Fe [Im-3m], in shear on (001) along [100], other stresses relaxed | GGA-PBEsol | minimum Fe–Fe distance at maximum stress among atoms that are neighbors in the unstrained crystal 2.31 angstrom | longest Fe–Fe bond length at peak stress (bonds as defined in the unstrained crystal) 2.94 angstrom